First-principles data

At the LAK on r2SCAN geometries level, an In atom (bonded to 5 O; 3.22 Å from the defect) at an O vacancy holding two H (charge 0; as two H on metals; the missing O was bonded to 1 Ga and 3 Zn; nearest metals Zn at 1.7 Å, Zn at 1.9 Å, Zn at 2.5 Å, Ga at 3.1 Å and In at 3.4 Å) in am-InGaZnO₄ (remark: such values missed their lab check, which had only other elements; a learned potential made the glass) shows a quadrupole coupling C_Q of ¹¹⁵In of -186 MHz.